First-principles data

La4GeSe3 (I4/mmm), (001) surface, ending in La2Se2 over La2GeSe
functional: r2SCAN+rVV10
work function: 2.4 eV

A15 GaNb<sub>3</sub>, (100) surface, Nb-terminated, with Nb<sub>2</sub>Ga beneath
functional: r²SCAN
work function: 3.7 eV

Rh<sub>2</sub>MgSc<sub>3</sub> (P4/mmm, #123), (101) surface, Rh-terminated, with Sc beneath
functional: r²SCAN
work function: 3.6 eV

In<sub>2</sub>Pd<sub>4</sub>YSr (P-6m2, #187), (0001) surface, Pd-terminated, with In beneath
functional: r²SCAN
work function: 4.2 eV

Pt<sub>2</sub>LaSr (Amm2, #38), (100) surface, LaPt-terminated, with SrPt beneath
functional: r²SCAN
work function: 3.1 eV

MgTiCo4 (F-43m), (110) surface, ending in half a plane of Co over MgTiCo2
functional: r²SCAN
work function: 4.0 eV

ZnNi<sub>2</sub>Tb<sub>2</sub> (Immm, #71), (101) surface, Tb-terminated, with 2 Ni beneath
functional: r²SCAN
work function: 2.5 eV

RhNiLa<sub>2</sub>Ge<sub>4</sub> (Amm2, #38), (001) surface, Ge-terminated, with La beneath
functional: r²SCAN
work function: 4.5 eV

CaCu5Al7 (Imm2), (110) surface, ending in half a plane of Al over CaCu2Al2
functional: r²SCAN
work function: 3.9 eV

InPt<sub>2</sub>Sc<sub>2</sub> (P4/mbm, #127), (100) surface, Pt-terminated, with Sc beneath
functional: r²SCAN
work function: 4.0 eV

In<sub>3</sub>Zr (I4/mmm, #139), (112) surface, In3Zr-terminated, with In3Zr beneath
functional: r²SCAN
work function: 3.9 eV

Mg6In5Sn (Immm), (011) surface, ending in half a plane of Mg over Sn
functional: r²SCAN
work function: 3.9 eV

D019 Mn<sub>3</sub>Ge, (10-10) surface, MnGe-terminated, with 2 Mn beneath
functional: r²SCAN
work function: 4.2 eV

AlMnFe<sub>2</sub> (I4mm, #107), (112) surface, AlMnFe2-terminated, with AlMnFe2 beneath
functional: r²SCAN
work function: 4.7 eV

manganese mononitride (F-43m, #216), (100) surface, terminated by half a layer of N, with Mn beneath
functional: r²SCAN
work function: 5.2 eV

Y<sub>2</sub>B<sub>5</sub> (P2<sub>1</sub>/c, #14), (001) surface, terminated by half a layer of Y, with B, Y, B, B, 2 B, 2 B, B, B, Y, B and 2 Y beneath
functional: r²SCAN
work function: 2.7 eV

NiAsSe (P213), (210) surface, ending in Se (out of AsSe) over half a plane of Ni, As (out of AsSe) and Ni
functional: r²SCAN
work function: 5.1 eV

In<sub>3</sub>Ru (P4<sub>2</sub>/mnm, #136), (100) surface, terminated by 2 In, with RuIn<sub>2</sub> beneath
functional: r²SCAN
work function: 4.4 eV

Sc2MgGa2 (P4/mbm), (110) surface, ending in half a plane of Mg over Sc
functional: r²SCAN
work function: 3.6 eV

Zr2Ta3Ir (P63/mmc), (10-11) surface, ending in Ta over Zr
functional: r²SCAN
work function: 3.4 eV

Zr<sub>2</sub>Mg (R-3m, #166), (0001) surface, Mg-terminated, with Zr beneath
functional: r²SCAN
work function: 4.2 eV

half-Heusler niobium iron antimonide, (111) surface, Sb-terminated, with Fe beneath
functional: r²SCAN
work function: 4.8 eV

AgY (Pm-3m, #221), (111) surface, Ag-terminated, with Y beneath
functional: r²SCAN
work function: 3.3 eV

InAg<sub>4</sub>P<sub>10</sub> (R3m, #160), (10-11) surface, AgP<sub>3</sub>-terminated, with 3 P beneath
functional: r²SCAN
work function: 5.5 eV